DFT results

Calculations on GaIn2Hf (space group #119) with PET-OMat-S (machine-learned potential) yield an average volume per atom of 21.0 Å^3/atom.
Calculations on YInSc2N4 (space group #65) with HSE06 yield a theoretical direct gap Eg,dir of 1.840 eV.